DFT results

Task: estimate the DFT (PBEsol) result for IrNi3Co6Al2 [P3m1].
Answer: ΔH_f -0.10 eV atom⁻¹

Q: What does PET-OMAD-S (machine-learned potential) give for Al3BN4 [P-6m2]?
A: The ΔH_f is -0.92 eV atom⁻¹.